First-principles data

1. oxidative attack of H₂O₂ together with HCl on the Si–Si bond of the silicon model cluster SiH₂(SiH₃)-SiH₃ in water, microsolvated by 3 additional waters, 1 M etchant with its components preassociated, oxidation in a single step: r2SCAN-D4/SMD//B3LYP-D4 (remark: this method missed its lab check) transition-state Gibbs free energy relative to separated reactants, formation of 2 Si-O bonds with Si-Si and O-O cleavage and 2 H transfers at 25 °C 100.6 kJ mol⁻¹
2. scission of the In-O linkage in In(OH)₂(H₂O)-OSn(OH)₃, a cluster model for an oxide containing In, Ga, Zn or Sn such as IGZO or ITO, by the OH⁻ anion in water, 3 additional explicit water molecules, 1 M etchant, hydrolysis: LC-ωPBE-D3(BJ)/SMD//B3LYP-D4 (remark: this method missed its lab check; includes the metal's uptake of water; the metal may hold too few waters; forms with a further bridge, which can be much lower, were left out) Gibbs energy of the transition state relative to the separated reactants (In-O breaking and H transfer, 25 °C) -82.6 kJ mol⁻¹